MgBe2Zn3Se6 (P31m) by DFT-LDA → mean atomic volume 20 A^3/atom